When NiPtTiZn (#119) (ε_[100] = -1.5%, uniaxial) is calculated with GGA-PBEsol, the average electron speed at the Fermi level is 1.545 10⁵ m/s, the strain energy is 0.627 meV/atom and the uniaxial stress (tension positive) is -1.061 GPa.
We ran GGA-PBEsol on L12 Pd3Ti and found that its average electron speed at the Fermi level is 2.074 10⁵ m/s.
We ran rev-vdW-DF2 on AuBiSn (#216) and found that its average electron speed at the Fermi level is 7.810 10⁵ m/s.
We ran r²SCAN on Sn2CuIn (P4/mmm) (remark: doubtful) and found that its average electron speed at the Fermi level is 10.58 10⁵ m/s.
When MgLaAl2 (P4/mmm) is calculated with LDA (remark: doubtful), the average electron speed at the Fermi level is 4.968 10⁵ m/s.
When Ga (#63) (12 GPa) is calculated with mTASK (remark: doubtful), the average electron speed at the Fermi level is 17.42 10⁵ m/s.
When alpha-CTa2 (+1.2% shear deformation between [11-20] and [1-100]) is calculated with HSE (remark: doubtful), the average electron speed at the Fermi level is 4.656 10⁵ m/s.
We ran HSE on AgCdCu (#107) (remark: doubtful) and found that its average electron speed at the Fermi level is 13.63 10⁵ m/s.
We ran GGA-PBEsol on LaSc (#129) (remark: doubtful) and found that its average electron speed at the Fermi level is 2.042 10⁵ m/s.
We ran r²SCAN on InZn2 (#139) (remark: doubtful) and found that its average electron speed at the Fermi level is 15.48 10⁵ m/s.
When CdMgZn2 (#65) is calculated with LDA (remark: doubtful), the average electron speed at the Fermi level is 11.70 10⁵ m/s.
We ran HSEsol+SOC on Cu2HfZn (#123) (remark: doubtful) and found that its average electron speed at the Fermi level is 4.298 10⁵ m/s.